transition-state theory on optB88-vdW//r2SCAN+rVV10 predicts that MoCl5 adsorbed on a full inhibitor layer of (3-aminopropyl)triethoxysilane (bound by APTES + H* → SiC7H18NO2* + C2H6O; 1.4 per nm²), less one molecule per cell, on a-SiO2 with an OH site density of 4.1 sites/nm² (surface cell area 1.45 nm²) (remark: not checked against measurements; one patch of a glass that a learned potential made; the slab has a lower form; with estimated vibrations) has an activation energy for molecular desorption from the Arrhenius equation at 400 °C of 1.52 eV, a log10 k_des (k_des in s⁻¹) for desorption of the intact molecule at 250 °C of 3.2, a log10 k_des (k_des in s⁻¹) for desorption of the intact molecule at 400 °C of 6.5 and a log10 k_des (k_des in s⁻¹) for desorption of the intact molecule at 550 °C of 8.6. r2SCAN-D4//ωB97X-D3(BJ) gives the gas-phase dissociative electron attachment e⁻ + SiHCl2Br → SiHClBr⁻ + Cl (remark: not checked against measurements) a thermochemical threshold at 0 K of 2.30 eV.